First-principles data

compound	symmetry	theory	compression modulus [GPa]	observed
Ba4ZrSnHf2O12	I4/mmm	SevenNet-l3i5 (machine-learned potential)	152	-
MgZnSe2	P6_3mc	PET-OMAD-S (machine-learned potential)	53	-
Sc6In2GaN9	P-31m	PET-OMat-S+D3(BJ) (machine-learned potential)	198	-
MgZnSi2O6	R3	MACE-MPA-0 (machine-learned potential)	179	-
Zn3Pb	Pm-3m	RPBE	52	-
NaLiCoAlO4	Cm	PET-OMat-S+D3(BJ) (machine-learned potential)	143	-
rocksalt CaS	-	r²SCAN	61	bulk modulus 64 GPa
MgCdZn2O4	Cm	MACE-MPA-0 (machine-learned potential)	107	-